Computed values

| Compound | System | Method | Remark | O 1s binding energy shift without final-state effects, relative to the O average in the defect-free film [eV] | Change in the atom's initial-state O 1s binding energy on introducing the defect [eV] |
|---|---|---|---|---|---|
| amorphous InGaZnO4 | O atom (bonded to 1 In, 1 Ga and 2 Zn; 3.28 Å from the defect) at an O vacancy (charge 0; the missing O was bonded to 2 Ga and 2 Zn; nearest metals Ga at 1.4 Å, Zn at 1.6 Å, Zn at 2.3 Å, Ga at 2.4 Å and Zn at 3.5 Å) | DFT-r2SCAN | not checked against measurements; a learned potential made the glass; with the core hole its sign may differ | 0.08 | -0.05 |
| amorphous InGaZnO_x (In/Ga/Zn molar ratio 1/3/2) | O atom (bonded to 2 In and 1 Ga; 3.18 Å from the defect) at interstitial H (charge +1; as a hydroxyl; nearest metals Zn at 2.5 Å, In at 2.5 Å, Ga at 2.5 Å, Zn at 2.6 Å and In at 2.7 Å) | DFT-r2SCAN | not checked against measurements; a learned potential made the glass; without the cell's charged background, about 0.2 eV higher per unit of positive charge; with the core hole its sign may differ | -0.43 | -0.16 |
| amorphous In-Ga-Zn oxide (In:Ga:Zn = 2:1:3) | O atom (bonded to 3 Zn; 1.40 Å from the defect) at interstitial H (charge -1; as a hydroxyl; nearest metals Zn at 2.4 Å, Zn at 2.5 Å, In at 2.6 Å, In at 2.6 Å and In at 2.7 Å) | DFT-r2SCAN | not checked against measurements; a learned potential made the glass; metals trap two of the electrons, and in HSE06 such forms are almost never as stable as charge +1; includes a lasting rearrangement of the glass; without the cell's charged background, about 0.2 eV higher per unit of positive charge; with the core hole its sign may differ | -0.26 | -0.11 |
| In2O3 in the amorphous state | O atom (bonded to 4 In; 3.65 Å from the defect) (the higher in shift of 2 such) at an O vacancy (charge +2; the missing O was bonded to 3 In; nearest metals In at 2.2 Å, In at 2.6 Å, In at 2.7 Å, In at 3.4 Å and In at 3.7 Å) | DFT-r2SCAN | not checked against measurements; a learned potential made the glass; includes a lasting rearrangement of the glass; without the cell's charged background, about 0.2 eV higher per unit of positive charge; with the core hole its sign may differ | 0.68 | 0.11 |